[rev-vdW-DF2//r2SCAN+rVV10] OH-terminated α-cristobalite SiO2(101) with 4.9 OH nm⁻² as single silanols, reaction O-H* + SiH3(NiPr2) → O-SiH2(NiPr2)* + H2 (first ligand exchange), 1.63 nm² cell (remark: not checked against measurements): reactant adsorption energy (negative if bound) = -0.80 eV, reaction energy from separated reactants to separated products = -1.43 eV, reaction energy from separated reactants to separated products at the most favorable site found = -1.52 eV, ΔE (separated reactants → adsorbed products, before desorption) = -1.52 eV, desorption energy E_des of the gaseous product = 0.08 eV
[LC-ωPBE-D3(BJ)/SMD//B3LYP-D4] aqueous cleavage of the Si-N bond of SiH-NH at a corner of the cage Si4(NH)6, whose other corners bear H (a cluster model of silicon nitride) by water, 3 further explicit waters, in pure water, an alternative to the lowest path found, direct path with no adduct (remark: this method missed its lab check; ωB97M-V's Si-N barriers are far below those from measured etch rates): effective activation Gibbs energy at 25 °C (maximum rise above the lowest preceding minimum, reactants included) = 73.1 kJ mol⁻¹
[RPBE//rev-vdW-DF2] the reaction CH2CHCH* → CH2CHC* + H* on Ir(111) (remark: not checked against measurements): energy change of the surface reaction, each species adsorbed on its own = -0.17 eV
[ωB97M-V/C-PCM//B3LYP-D4 with no outer waters and a literature proton hydration energy] the aqueous equilibrium [Cu(OH)3(H2O)]⁻ ⇌ [Cu(OH)4]²⁻ + H⁺ (remark: the same calculation in ωB97M-V/SMD missed its lab check): pKa value at 25 °C = 19.6
[transition-state theory on r2SCAN+rVV10] otherwise H-covered GaN(0001), reaction NH2* + H* → NH3(g) (recombinative desorption) at two neighbouring top atoms (Al-NH2 and Ga-H), H on three top atoms in four, 1.05 nm² cell (remark: this method missed its lab check on barriers; the products lie above the transition state): log10 of the rate constant in s⁻¹ at 700 °C = 5.6, log10 of the rate constant in s⁻¹ at 900 °C = 6.8, log10 of the rate constant in s⁻¹ at 1100 °C = 7.7
[DD-r2SCAN] diamond cubic Si in Fd-3m, interstitial hafnium, in its lowest form at each charge (remark: the spin is unsure): (0/+) CTL above the VBM = 0.82 eV, dε(+1/0)/dP, referenced to the VBM = -17 meV/GPa, rate of change with pressure of EC − ET for the (+1/0) level = 0 meV/GPa [observed: Si (Fd-3m): defect level below the conduction band 0.4 eV (single crystal, for Hf, donor, interstitial, DLTS)]
[optB88-vdW//r2SCAN+rVV10] non-crystalline TiO2 with 4.1 surface OH groups per square nanometer, reaction O-H* + HfCp2Me2 → O-Hf(C5H5)Me2* + CpH (HfCp2Me2 = bis(cyclopentadienyl)dimethylhafnium), 1.46 nm² cell (remark: r2SCAN+rVV10 missed its lab check on barriers; one patch of a glass that a learned potential made): transition-state energy relative to the adsorbed state = 1.09 eV, transition-state energy relative to the separated reactants = -0.16 eV
[rev-vdW-DF2] an adlayer of atomic O on W(110), 1.14 nm² cell (remark: the surface itself rearranges; lies above a mixture of thinner and denser layers in rev-vdW-DF2): Φ at 17.6 adsorbates per nm² = 6.85 eV, layer-averaged Bader charge of the adsorbates at a surface density of 17.6 nm⁻² = -1.03 e
[optB88-vdW//rev-vdW-DF2] an adlayer of OH on Al-terminated Al3Ta(110), 1.4 nm² cell (remark: not checked against measurements; the surface itself rearranges; lies above a mixture of thinner and denser layers in rev-vdW-DF2): mean reaction energy per adsorbate for forming the adlayer from H2O(g) and H2(g), at 6.5 nm⁻² = -1.55 eV, mean reaction energy per adsorbate for forming the adlayer from H2O(g) and H2(g), at 8.6 nm⁻² = -1.52 eV, mean reaction energy per adsorbate for forming the adlayer from H2O(g) and H2(g), at 10.8 nm⁻² = -1.55 eV, mean reaction energy per adsorbate for forming the adlayer from H2O(g) and H2(g), at 15.1 nm⁻² = -1.39 eV
[HSE06-D3(BJ)//r2SCAN+rVV10] bare AlN(10-10) surface, reaction GaH(g) → GaH* (adsorption of a growth species), 1.23 nm² cell (remark: not checked against measurements): energy change on adsorption ΔE = -2.56 eV
[r2SCAN+rVV10] M-phase (P21/c) ZrO2 (010) film with 7 layers of metal ions and vacuum on both sides, bare (remark: the same calculation in HSE06 missed its lab check; the k-mesh can miss a band edge): average bulk-referenced IP of the two surfaces = 8.09 eV
[rev-vdW-DF2] reaction Mo(PhEt)2* → Mo(cyclo[C(CHCH3)CHCHCHCHCH])(PhEt)* + H* on Mo(110) precovered with 1.1 PhEt per nm², 1.75 nm² cell, PhEt: ethylbenzene: d(C–H) at the transition state for the bond being cleaved = 1.46 angstrom, imaginary frequency of the transition state (magnitude, rigid slab) = 880 cm-1, q_Bader(ads) at the TS = -0.98 e, ΔE_ZPE‡ for the forward reaction = -0.14 eV
[r²SCAN] amorphous Ga-Zn mixed oxide with a molar Ga-to-Zn ratio of 2:1, Ga atom (neighbours O at 1.82, 1.84, 1.86 and 1.90 Å; nearest metal Zn at 2.82 Å; 3.23 Å from the defect) at an O vacancy (charge +1; the missing O was bonded to 2 Ga and 1 Zn; nearest metals Zn at 1.6 Å, Ga at 1.7 Å, Ga at 2.7 Å, Ga at 3.2 Å and Ga at 3.5 Å) (remark: not checked against measurements; a learned potential made the glass; this method's Ga and In couplings were 30 to 70% too small in two measured radicals; the isotropic part lacks core polarization; this form is never the stable one in HSE06): A_iso(⁶⁹Ga) = -28.7 MHz, ⁶⁹Ga hyperfine tensor eigenvalue closest to zero = -27.9 MHz, ⁶⁹Ga hyperfine tensor eigenvalue of second-largest magnitude = -28.4 MHz, ⁶⁹Ga HFC tensor principal value of greatest magnitude = -29.8 MHz
[r2SCAN with semicore states] a-In–Ga–Zn–O with cation ratio In:Ga:Zn = 1:3:6, Zn atom (bonded to 4 O at 1.91 to 2.05 Å), defect-free, quenched sample 3 (remark: such values missed their lab check; a learned potential made the glass): ⁶⁷Zn quadrupole coupling constant (C_Q) = 19.4 MHz
[DD-PBE0 on r2SCAN geometries] one extra Mg atom in organosilicate glass (SiCOH) with a 1:1 methyl:Si ratio, charge +1, Fermi level at mid-gap, mean over cells' lowest sites (remark: not checked against measurements; the glass is a bond-switching model): solution energy (atomic Mg reference) = -0.87 eV
[r2SCAN+rVV10//rev-vdW-DF2] reaction Ru(EtCp)(dmpd)* → Ru(EtCp)* + dmpd* on Ru(0001) precovered with 0.6 dmpd per nm², 1.59 nm² cell, dmpd: 2,4-dimethylpentadienyl (remark: the same calculation in rev-vdW-DF2 missed its lab check on clean surfaces' barriers; the path may rise further; only an estimate, as no saddle converged; further bonds break past the saddle): energy barrier for the surface reaction from the adsorbed initial state = 0.93 eV
[r²SCAN] cubic PtAl in P213, freestanding NW (wire axis ∥ [111], D = 1.46 nm), 98 atoms per repeat, as Al49Pt49: fraction of bulk bonds broken in the ideal cut (bond cutoff 3.12 Å) = 18 %, undercoordinated atom fraction (as cut, before relaxation) = 55 %
[PBEsol on rescaled r2SCAN geometries] cubic Nb in Im-3m, freestanding 1.15 nm (111) film, 12 atomic layers (remark: functionals differ widely on its moments): N(EF) = 1.10 states/(eV atom)
[scalar-relativistic r2SCAN] isolated neutral Fe–Nb diatomic system, lowest electronic state found: energy of the next electron configuration found above the lowest at 0.35 Å separation = 0.90 eV, energy of the next electron configuration found above the lowest at 0.45 Å separation = 0.86 eV, energy of the next electron configuration found above the lowest at 0.5 Å separation = 0.50 eV, energy of the next electron configuration found above the lowest at 0.6 Å separation = 0.19 eV, energy of the next electron configuration found above the lowest at 0.7 Å separation = 0.36 eV, energy of the next electron configuration found above the lowest at 0.8 Å separation = 0.34 eV
[transition-state theory on optB88-vdW//r2SCAN+rVV10] a-Si3N4 with an areal density of 4.3 per nm² for NH2 and 4.3 per nm² for NH, reaction N-H* + MoCl5 → N-MoCl4* + HCl at a full inhibitor layer of benzoic acid (bound by PhCOOH + NH2* → C7H5O2* + NH3; 4.3 per nm²), 1.16 nm² cell, gas at 10 Pa (remark: not checked against measurements; a higher saddle may lie on the way; an unconfirmed saddle; its edge-sharing tetrahedra may be unusually reactive; one patch of a glass that a learned potential made; the by-product is still bonded; the slab has a lower form; with estimated vibrations): base-10 logarithm of the per-site net rate in s⁻¹ at 250 °C, assuming no competing reactions = -20.0, base-10 logarithm of the per-site net rate in s⁻¹ at 400 °C, assuming no competing reactions = -16.0, base-10 logarithm of the per-site net rate in s⁻¹ at 550 °C, assuming no competing reactions = -13.4
[HSE06 on r2SCAN+rVV10 geometries] monolayer CuInP2S6 in the CuInP2S6-type structure, relaxed from a polar start, dipole pointing up (remark: not checked against measurements; another form is lower than the polar one): E_VBM(K) − E_vac (top side) = -6.535 eV, E_CBM(Γ) − E_vac (top side) = -3.692 eV
[r²SCAN] SiGe (F-43m) with Bi on 0.926% of the Ge sites (2.2×10²⁰ cm⁻³), ordered alloy, periodic array of neutral dopants, at the undoped r2SCAN lattice, no spin-orbit coupling (remark: not checked against measurements): Fermi level relative to the conduction band minimum in the rigid-band model of the undoped host with the same number of electrons = 0.105 eV, D(EF) for rigid bands of the pure host at matched electron density = 3.1e+21 per eV per cm³
[r2SCAN+rVV10] wurtzite AlN with Ca on 8.33% of the cation sites and Zr on 8.33% of the cation sites, (0001) film at +1% biaxial strain, one quasi-random Al40Ca4Zr4N48 cell: mass density = 3.464 g cm⁻³, effective frequency of polar phonons polarised perpendicular to c = 598 cm-1, effective polar-mode frequency along the c-axis = 522 cm-1
[rev-vdW-DF2//r2SCAN+rVV10] clean Ge(001)-2×1, reaction Si2H6(g) → SiH3* + SiH3* (dissociative adsorption; the two halves go to the two atoms of one dimer) at whichever two nearby dimer atoms give the lowest path (bare Ge and bare Ge), 2.56 nm² cell (remark: not checked against measurements): adsorption energy before reaction (negative if bound) = -0.44 eV, ΔE_rxn from the separated reactants to the product = -1.60 eV